Simulation summary

[r2SCAN] Ru5Ir3 [Cmmm]: states at Fermi level with spin-orbit coupling = 0.87 per eV per atom, cohesive energy with spin-orbit coupling = 6.22 eV/atom
[r2SCAN] tetragonal TaAgAl2 [P4/mmm]: states at Fermi level with spin-orbit coupling = 0.25 per eV per atom
[r2SCAN+rVV10] monoclinic TlAc4I5 [C2/m]: states at Fermi level with spin-orbit coupling = 0.51 per eV per atom
[r2SCAN] orthorhombic MnAu8In2 [Immm]: states at Fermi level with spin-orbit coupling = 0.34 per eV per atom
[r2SCAN+rVV10] La3PTe2 [C2/m]: states at Fermi level with spin-orbit coupling = 0.47 per eV per atom
[r2SCAN] Sr3YPt8 [R3m]: states at Fermi level with spin-orbit coupling = 0.85 per eV per atom
[r2SCAN] orthorhombic ScIrGa [Pnma]: states at Fermi level with spin-orbit coupling = 0.50 per eV per atom
[r2SCAN] orthorhombic LaPt2Ge [Cmcm]: states at Fermi level with spin-orbit coupling = 0.65 per eV per atom